gaseous Co(CO)(NO)(PMe3), name: carbonyl(nitrosyl)(trimethylphosphine)cobalt by B2GP-PLYP-D3(BJ)//ωB97X-D3(BJ) (remark: not checked against measurements) => vertical first electron affinity 0.22 eV, AEA 0.66 eV, negative-ion vertical detachment energy 0.87 eV